DFT results

cubic H3 Pd1 Sr1 (Pm-3m) by DFT-HSE06 → computed Eg 0.00 eV
BaGaH5 (F-43m) by DFT-HSE06 → computed Eg 3.59 eV
NaIrPbH6 (F-43m) by DD-r²SCANH with spin-orbit coupling → computed Eg 3.42 eV
NaInBi2 (P4/mmm) by DFT-r2SCAN → computed Eg 0.00 eV